Crystal, Case, Functional, "Binding energy of occupied level 13, counted from the highest, with levels of like energy grouped [eV]", "Binding energy of occupied level 14, counted from the highest, with levels of like energy grouped [eV]", "Binding energy of occupied level 15, counted from the highest, with levels of like energy grouped [eV]", "Binding energy of occupied level 16, counted from the highest, with levels of like energy grouped [eV]"
gaseous AsCl2(NEtMe), name: dichloro(ethylmethylamino)arsine, G0W0@ωB97X-D3(BJ)//ωB97X-D3(BJ), 15.5, 16.3, 16.5, 18.9